Simulation summary

Q: What does LAK give for Al3Cu2 (P-3m1, #164) (r2SCAN-relaxed structure)?
A: The ρ₀λ product along a (constant mean free path approximation) is 13.4 ×10⁻¹⁶ Ω m², the (ρ₀λ)_c, constant mean free path is 15.3 ×10⁻¹⁶ Ω m² and the ρ×λ figure of merit (constant mean free path, from the isotropic average of the conductivity tensor) is 14.0 ×10⁻¹⁶ Ω m².

Q: What does PBEsol give for Ta4AlC3 (P63/mmc) (r2SCAN structure)?
A: The ρ₀λ product along a (constant mean free path approximation) is 16.2 ×10⁻¹⁶ Ω m², the (ρ₀λ)_c, constant mean free path is 23.2 ×10⁻¹⁶ Ω m² and the ρ×λ figure of merit (constant mean free path, from the isotropic average of the conductivity tensor) is 18.0 ×10⁻¹⁶ Ω m².

Q: What does r²SCAN give for PtZr6Sb2 (P-62m, #189) (r2SCAN-relaxed structure)?
A: The ρ₀λ product along a (constant mean free path approximation) is 52.4 ×10⁻¹⁶ Ω m², the (ρ₀λ)_c, constant mean free path is 7.69 ×10⁻¹⁶ Ω m² and the ρ×λ figure of merit (constant mean free path, from the isotropic average of the conductivity tensor) is 17.8 ×10⁻¹⁶ Ω m².

Q: What does LAK give for spinel CuRh2S4 (Fd-3m) (r2SCAN structure)?
A: The ρ₀λ product (constant mean free path approximation) is 25.8 ×10⁻¹⁶ Ω m².